Simulation summary

[DFT (r2SCAN)] anti-K2NiF4-type Ca4P2O: Voigt–Reuss–Hill shear modulus = 48.31 GPa, E_VRH = 116.8 GPa, single-crystal elastic constant C11 = 150.2 GPa, single-crystal elastic constant C12 = 20.94 GPa, single-crystal elastic constant C13 = 31.84 GPa
[DFT-PBEsol] W3Mo5N8 in P3m1, +1.6% uniaxial strain along [0001]: volume per atom = 10.0 Å³ per atom